Q: What does PET-OMat-S (machine-learned potential) give for RhMn3Ag2 (space group Pm) (remark: doubtful)?
A: The formation energy is 0.21 eV/atom.

Task: estimate the MS0 result for monoclinic FeNb2S6 (space group Cm, No. 8) (-0.8% uniaxial deformation along [010]) (remark: doubtful).
Answer: electron effective mass 0.51 m_e

Q: What does r2SCAN+rVV10 give for KTlGe2H6 (space group Pm)?
A: The formation energy is 0.01 eV/atom.

Task: estimate the PET-OMat-S (machine-learned potential) result for monoclinic MgK2SiTeSe3 (space group Cm, No. 8) (remark: without LO-TO splitting).
Answer: highest zone-center phonon 393 cm-1